| compound | symmetry | case | method | remark | magnetic moment per atom [μB/atom] |
|---|---|---|---|---|---|
| Co5Cu | P-6m2 | - | HISS | doubtful: the run may have ended in a false, metastable or unconverged electronic or spin state | 1.5 |
| La₂Ni₃MnSi₄ | P4̄m2 | - | PBEsol | - | 0.2 |
| Ti₅TaCo₄(110) surface | P4/mmm | d_slab = 8.3 Å | r²SCAN+rVV10 | doubtful | 0.1 |
| UPd₂Ge₂ | I4/mmm | - | HSE06 | not the ground state | 0.6 |
| RhPtNi₂ | P4mm | - | PBEsol+SOC | - | 0.3 |
| Mg₂VI₆ | P3̄1m | ultrathin sheet, 1 monolayer | rVV10 | - | 0.3 |
| FeIrCo4 | Pmmm | (110) surface, 4.1 Å film | r2SCAN | not the ground state | 1.8 |
| Ba₄Ag₄ZnCoO₄Se₄ | Cmmm | - | PBEsol | - | 0.2 |
| CrPd₈(100) surface | I4/mmm | d_slab = 12.3 Å | r2SCAN | not the ground state | 0.2 |
| B1 uranium arsenide | - | - | r2SCAN | - | 1.2 |
| inverse Heusler Fe₂CoSi(110) surface | F4̄3m | d_slab = 5.9 Å | HISS | - | 1.9 |
| Co₅Cu₂ | C2/m | - | vdW-DF-C09 | - | 1.1 |
| CoRhF₆(112̄0) surface | R3̄ | d_slab = 5.0 Å | r2SCAN | - | 0.5 |
| SmTiGe | I4/mmm | - | r2SCAN | doubtful: the cell isn't fully relaxed | 2.4 |
| Fe₄Ir(110) surface | I4/m | d_slab = 9.1 Å | r2SCAN | - | 2.5 |
| FeCo₆Ga₅ | Cmmm | - | r2SCAN | - | 0.6 |
| InNiF₆(101̄0) surface | R3̄ | d_slab = 7.3 Å | r2SCAN | - | 0.2 |
| SrCoTeO₅ | C2/c | - | PBEsol | - | 0.4 |
| MgCrF₆(112̄0) surface | P312 | d_slab = 4.8 Å | HSE06 | - | 0.2 |
| V2CoNi2Si4 | P3m1 | (11-20) surface, 7.5 Å film | BLYP | - | 0.4 |
| CoPt5 | - | (110) film, about 8 Å thick ({100} on the underlying cubic axes) | LDA | - | 0.4 |
| AuCu3-type UPb₃ | Pm3̄m | - | r2SCAN | not the ground state | 0.7 |
| CrRh₂Te₄(001) surface | C2/m | d_slab = 11.8 Å | PBEsol | - | 0.4 |
| Fe4Co3 | - | (001) film, about 10 Å thick ({100} on the underlying cubic axes) | MS-B86bl | - | 2.5 |